Computed values

P_i in ordered AlSb0.75As0.25 [P-43m, #215] (ordered alloy, chemical potentials referenced to the elemental phases) was studied in r2SCAN+rVV10 with HSE06 band edges (remark: a lower state may be missing; not checked against measurements), where its formation energy with Fermi level in mid gap equals 2.15 eV and its most stable charge with Fermi level in mid gap equals -1 e. F_Se in B1 PbSe was studied in DD-RSH-CAM, where its distance from the F atom to its nearest neighbour, Pb (charge +1) equals 2.48 Å and its displacement of the F atom from the lattice site (charge +1) equals 0.84 Å. A Ga atom (bonded to 4 O; 3.59 Å from the defect) at an O vacancy (charge 0; the missing O was bonded to 1 In and 2 Ga; nearest metals Ga at 1.4 Å, Ga at 1.5 Å, In at 3.3 Å, In at 3.4 Å and Ga at 3.5 Å) in amorphous In-Ga-Zn oxide (In:Ga:Zn = 1:2:1) was studied in HSE06 on r2SCAN geometries (remark: such values missed their lab check; a learned potential made the glass; includes a lasting rearrangement of the glass), where its quadrupole coupling C_Q of ⁷¹Ga equals 23.3 MHz. Within PW6B95-D3(BJ)//ωB97X-D3(BJ), the ligand redistribution WOF4(g) + BCl3(g) → WOClF3(g) + BCl2F(g) (remark: not checked against measurements) is found to have a transition-state enthalpy at 298 K (relative to the separated reactants, singlet path, step 1 of 2) of 4.2 kJ/mol. An O atom (neighbours Zn at 1.94 Å (which has 3 O), Ga at 1.95 Å (4 O), Zn at 2.02 Å (4 O), Zn at 2.14 Å (5 O); 3.47 Å from the defect) at an O vacancy (charge +2; the missing O was bonded to 1 Ga and 3 Zn; nearest metals Zn at 2.3 Å, Zn at 2.4 Å, Zn at 2.7 Å, Ga at 3.0 Å and Ga at 3.5 Å) in amorphous Ga-Zn oxide (Ga:Zn = 1:2) was studied in LAK ΔSCF on r2SCAN geometries (remark: not checked against measurements; a learned potential made the glass; without the cell's charged background, about 0.2 eV higher per unit of positive charge), where its core-level O 1s binding-energy shift (relative to its element's mean in the defect-free film) equals 0.39 eV. an α-In2Se3-type monolayer of AlGaSe3 (Se-Al-Se-Ga-Se from the bottom) (relaxed from a polar start, fourfold metal below and sixfold above) was studied in DFT (LDA) (remark: not checked against measurements; another form is lower than the polar one), where its valence band maximum relative to the vacuum above equals -6.188 eV and its conduction band minimum relative to the vacuum above equals -5.199 eV. Within DFT-r2SCAN, C on La's site in hexagonal La2O3 [P-3m1] (net spin 1 μB at charge 0 and 0 μB at charge -1, in a metastable form at charge 0) (remark: it has rearranged away from the named sites; one charge is never the lowest (negative U); the host also self-traps holes; such energies were too low in their lab check) is found to have a vertical emission energy if radiative (hole capture at charge -1) of 0.32 eV and a vertical photoionization energy (hole release from charge 0) of 3.76 eV. Intact adsorbed EtOH on hydroxylated α-Al2O3(1-102) substrate with 4.1 × 10¹⁴ terminal and 4.1 × 10¹⁴ bridging OH groups per cm² (coverage 0.82 × 10¹⁴ cm⁻²) was studied in r2SCAN on r2SCAN+rVV10 geometries, where its shift of the vacuum level by the adsorbate (relative to the adsorbate-free surface) equals -0.38 eV. the aqueous cleavage of the Ge-O bond of Ge(OH)3-OSiH3 (a cluster model of SiGe's oxide) by HF (6 further explicit waters, etchant at 1 mol/L, associative path) was studied in ωB97M-V/C-PCM//B3LYP-D4 (remark: this method missed its lab check), where its Gibbs energy of the product complex relative to the separated reactants (25 °C) equals 24.8 kJ/mol. A gain peak (mostly the O-H stretch of hydrogen-bonded OH bonded to Si) in the infrared difference spectrum (after less before, reacting groups only, field normal to the surface, 20 cm-1 line width) of the step Hf-O-H* + Zr(NMe2)4 → Hf-O-Zr(NMe2)3* + HNMe2 (earlier: HfCl4 binds at O-H and loses Cl as HCl, then H2O replaces the grafted group's Cl with OH, releasing HCl (three times)) on SiO2(101) (α-cristobalite, 4.9 single silanols/nm²) (cell area 1.6 nm²) was studied in r2SCAN+rVV10 (remark: not checked against measurements; the product may have lower forms), where its infrared intensity gained (per cell, as that of one line of the same height) equals 1300 km/mol. Within r2SCAN molecular dynamics, one impact of a neutral 5 eV Cl atom on clean m-HfO2(-111) (perpendicular impact, aimed 0.80 Å laterally from an O atom lying 1.2 Å beneath the top and 1.59 Å from a Hf atom 1.2 Å beneath the top, 0 K slab) (remark: not checked against measurements; one trajectory, not a mean) is found to have a relaxed depth of the Cl that stays (below the host's highest atom, negative above it) of -1.0 Å and a number of the slab's bonds left broken (between the atoms that remain, after relaxing) of 0.00. The etch step (*Si)2(*SiH)Si• + Cl2(g) → (*Si)2(*SiH)SiCl + Cl(g) (the dangling bond taking Cl from Cl2) on Si(100)-(2×1):H with one H per dimer atom (1.18 nm² surface cell) was studied in HSE06-D3(BJ)//r2SCAN+rVV10 (remark: its electronic state is in doubt; its k-points omit Γ, so the gap may be too wide), where its theoretical gap of the thin slab with its surface states (at the transition state) equals 0.66 eV.